First-principles data

With PET-OMAD-S (machine-learned potential), we obtain for AgAlSiTe2Se2 [C2] (C2 atomic arrangement with 33% mixed pairs) a volume of 27.2 Å^3/atom.

Calculations on Pd8In [I4/mmm] with rSCAN yield a mean density of states in a window of roughly ±0.2 eV centred on EF of 1.105 states/eV per atom.